Q: What does r²SCAN+rVV10 give for rubidium plutonium telluride (RbPuTe2) in R-3m?
A: The mean net atomic charge of Rb from Bader analysis is 0.78 e, the mean net atomic charge of Pu from Bader analysis is 1.63 e and the mean net atomic charge of Te from Bader analysis is -1.20 e.

Task: estimate the r2SCAN meta-GGA result for scandium cobalt ruthenium boride (Sc2CoRu5B2) in P4/mbm.
Answer: mean net atomic charge of Sc from Bader analysis 1.58 e, mean net atomic charge of Co from Bader analysis 0.11 e, mean net atomic charge of Ru from Bader analysis -0.51 e and mean net atomic charge of B from Bader analysis -0.36 e

Task: estimate the r2SCAN meta-GGA result for hafnium chromium silicide (Hf4Cr4Si7) in I4/mmm.
Answer: mean net atomic charge of Hf from Bader analysis 1.45 e, mean net atomic charge of Cr from Bader analysis 0.38 e and mean net atomic charge of Si from Bader analysis -1.05 e

Task: estimate the r2SCAN meta-GGA result for intermetallic HfCu8Au3 in R3m.
Answer: mean net atomic charge of Hf from Bader analysis 1.79 e, mean net atomic charge of Cu from Bader analysis -0.04 e and mean net atomic charge of Au from Bader analysis -0.50 e

Task: estimate the r²SCAN+rVV10 result for KBi(C2O4)2·5H2O in Fdd2.
Answer: mean net atomic charge of K from Bader analysis 0.89 e, mean net atomic charge of Bi from Bader analysis 2.13 e, mean net atomic charge of H from Bader analysis 0.62 e, mean net atomic charge of C from Bader analysis 1.75 e and mean net atomic charge of O from Bader analysis -1.25 e

Task: estimate the r2SCAN meta-GGA result for Cu14ZnAl in Amm2.
Answer: mean net atomic charge of Cu from Bader analysis -0.11 e, mean net atomic charge of Zn from Bader analysis -0.04 e and mean net atomic charge of Al from Bader analysis 1.59 e

Q: What does r2SCAN meta-GGA give for NaZnIn(SO4)3 in R3c?
A: The mean net atomic charge of Na from Bader analysis is 0.92 e, the mean net atomic charge of Zn from Bader analysis is 1.54 e, the mean net atomic charge of In from Bader analysis is 2.18 e, the mean net atomic charge of S from Bader analysis is 4.13 e and the mean net atomic charge of O from Bader analysis is -1.42 e.

Q: What does r²SCAN+U give for lanthanum aluminum titanium oxide (La3Al2TiO9) in C2/m?
A: The mean net atomic charge of La from Bader analysis is 2.14 e, the mean net atomic charge of Al from Bader analysis is 2.59 e, the mean net atomic charge of Ti from Bader analysis is 2.05 e and the mean net atomic charge of O from Bader analysis is -1.52 e.

Q: What does r2SCAN meta-GGA give for LiAc2HS3 in Immm?
A: The mean net atomic charge of Li from Bader analysis is 0.88 e, the mean net atomic charge of Ac from Bader analysis is 2.08 e, the mean net atomic charge of H from Bader analysis is -0.71 e and the mean net atomic charge of S from Bader analysis is -1.44 e.

Q: What does r²SCAN+U give for strontium dysprosium molybdenum oxide (Sr2DyMoO6) in P21/c?
A: The mean net atomic charge of Sr from Bader analysis is 1.62 e, the mean net atomic charge of Dy from Bader analysis is 2.15 e, the mean net atomic charge of Mo from Bader analysis is 2.67 e and the mean net atomic charge of O from Bader analysis is -1.34 e.

Task: estimate the r²SCAN+U result for vanadium fluoride (VF3) in C2/c.
Answer: mean net atomic charge of V from Bader analysis 2.17 e and mean net atomic charge of F from Bader analysis -0.72 e

Q: What does r²SCAN+rVV10 give for ordered Sr0.75Ca0.25I0.5Br1.5 in C2/m?
A: The mean net atomic charge of Sr from Bader analysis is 1.58 e, the mean net atomic charge of Ca from Bader analysis is 1.58 e, the mean net atomic charge of I from Bader analysis is -0.76 e and the mean net atomic charge of Br from Bader analysis is -0.80 e.

Task: estimate the r2SCAN meta-GGA result for MnNiPd14 in P4/mmm.
Answer: mean net atomic charge of Mn from Bader analysis 0.97 e, mean net atomic charge of Ni from Bader analysis 0.39 e and mean net atomic charge of Pd from Bader analysis -0.10 e

Q: What does r2SCAN meta-GGA give for niobium vanadium selenide (Nb2VSe4) in C2/m?
A: The mean net atomic charge of Nb from Bader analysis is 1.31 e, the mean net atomic charge of V from Bader analysis is 1.28 e and the mean net atomic charge of Se from Bader analysis is -0.97 e.

Q: What does r²SCAN+U give for kagome-staircase V2Ni3O8?
A: The mean net atomic charge of Ni from Bader analysis is 1.40 e, the mean net atomic charge of V from Bader analysis is 2.28 e and the mean net atomic charge of O from Bader analysis is -1.10 e.

Q: What does r2SCAN meta-GGA give for barium gallium germanide (Ba3Ga4Ge4) in C2/m?
A: The mean net atomic charge of Ba from Bader analysis is 1.21 e, the mean net atomic charge of Ga from Bader analysis is -0.15 e and the mean net atomic charge of Ge from Bader analysis is -0.76 e.